Simulation summary

TaPd [No. 129] by DFT-HSE06 -> E<sub>f</sub> -0.50 eV atom⁻¹
HfSnS<sub>2</sub> [No. 166] by DFT-HSE06 -> E<sub>f</sub> -1.16 eV atom⁻¹
ordered Sc<sub>0.5</sub>In<sub>0.5</sub>N [No. 160] by DFT (LDA) (remark: doubtful: it includes the strain energy of another functional's geometry) -> E<sub>f</sub> -1.09 eV atom⁻¹
W<sub>2</sub>VS<sub>5</sub>Te [No. 8] by r2SCAN+D3(BJ) -> E<sub>f</sub> -0.86 eV atom⁻¹
TiTaW<sub>4</sub> [No. 65] by MS-B86bl -> E<sub>f</sub> -0.09 eV atom⁻¹
CaRu<sub>2</sub>Al<sub>3</sub> [No. 123] by DFT-PBEsol -> E<sub>f</sub> -0.48 eV atom⁻¹
In2Al2N3As [Pm] by DFT-HSE06 -> E<sub>f</sub> -0.35 eV atom⁻¹
B<sub>5</sub>P<sub>2</sub>AsBi<sub>2</sub> [No. 5] by r2SCAN+SOC -> E<sub>f</sub> 0.21 eV atom⁻¹
YScZnNi [No. 216] by SevenNet-l3i5 (machine-learned potential) -> E<sub>f</sub> -0.34 eV atom⁻¹
In3AlAs2Bi2 [Fmm2] by DFT-PBEsol -> E<sub>f</sub> -0.05 eV atom⁻¹
MgZr<sub>6</sub>Al [No. 123] by PET-OMat-S (machine-learned potential) -> E<sub>f</sub> -0.14 eV atom⁻¹
Ti<sub>2</sub>Ru<sub>3</sub>PtAl<sub>2</sub> [No. 119] by AM05 -> E<sub>f</sub> -0.87 eV atom⁻¹
CdHe<sub>2</sub>TiF<sub>6</sub> [No. 225] by DFT-PBEsol -> E<sub>f</sub> -2.36 eV atom⁻¹
LaSeO<sub>3</sub>F [No. 2] by WC (remark: doubtful: it includes the strain energy of another functional's geometry) -> E<sub>f</sub> -2.39 eV atom⁻¹
TaAuAl [P-62m] by DFT-r2SCAN -> E<sub>f</sub> -0.11 eV atom⁻¹
WNb2Al [P4/mmm] by DFT-PBEsol -> E<sub>f</sub> -0.11 eV atom⁻¹